Computed values

Task: estimate the PBEsol result for Sc₃GaAl₂N₆ (space group C2/m, #12).
Answer: cell length a 13.21 Å, b-axis length 3.058 Å, cell parameter along the c axis 6.047 Å, crystallographic density Dx 4.768 g cm⁻³, mean distance to the closest neighbouring atom 2.112 Å and avg. distance from Ga to its 6 NNs 2.132 Å

Task: estimate the r2SCAN result for a Ta-on-W substitution (TaW) in ThWB₄ (space group Cmmm, #65) (1 out of 4).
Answer: cell length a 7.532 Å, b-axis length 9.675 Å, cell parameter along the c axis 3.775 Å, mean dopant–neighbour distance over the 11 closest atoms 2.464 Å and relative variation of the volume per atom 0.824 %

Q: What does PBE+D3(BJ) give for MoVS₄ (space group P3̄m1, #164)?
A: The cell length a is 3.146 Å and the cell parameter along the c axis is 23.63 Å.

Q: What does PBE give for a Ge-on-Ga substitution (GeGa) (site 2 of 3) in GaAlP₂ (space group P1, #1) (1 out of 6)?
A: The cell length a is 3.905 Å, the b-axis length is 6.388 Å, the cell parameter along the c axis is 10.28 Å, the mean dopant–neighbour distance over the 4 closest atoms is 2.436 Å and the relative variation of the volume per atom is 0.587 %.

Task: estimate the PBEsol result for a Mn-on-Ru substitution (MnRu) in Heusler TiAlRu₂ (space group Fm3̄m, #225) (1 out of 16).
Answer: cell length a 6.024 Å, mean dopant–neighbour distance over the 8 closest atoms 2.641 Å and relative variation of the volume per atom -0.042 %

Task: estimate the r2SCAN result for Th₂Cd (space group I4/mcm, #140) (remark: doubtful: the k-mesh, or the interpolation on it, may be too coarse).
Answer: cell length a 7.967 Å and cell parameter along the c axis 5.632 Å

Task: estimate the r2SCAN result for an Ag-on-Cd substitution (AgCd) (next to 2 S and 2 Se) in Cd₅S₃Se₂ (space group I4̄m2, #119) (x_Ag = 10%).
Answer: cell length a 4.182 Å, cell parameter along the c axis 30.32 Å, mean dopant–neighbour distance over the 4 closest atoms 2.566 Å and relative variation of the volume per atom -0.996 %

Task: estimate the PBEsol result for an Al-on-Pb substitution (AlPb) (4-fold site) in orthorhombic PbHfO₃ (space group Pbam, #55) (1 out of 8).
Answer: cell length a 5.849 Å, b-axis length 11.46 Å, cell parameter along the c axis 8.124 Å, mean dopant–neighbour distance over the 4 closest atoms 1.832 Å and relative variation of the volume per atom -2.198 %